Calculated properties

hexagonal 4H-SiC(11-20), initially bare, with I adsorbed at 1.9 per nm², simulation cell with a 1.07 nm² cross-section parallel to the surface; r2SCAN+rVV10 (remark: from a provisional projection); I-Si ICOHP (avg.), added I attached to 1 Si: -5.51 eV; average covalent bond order ICOBI between I and Si for newly added I bonded to 1 Si: 0.91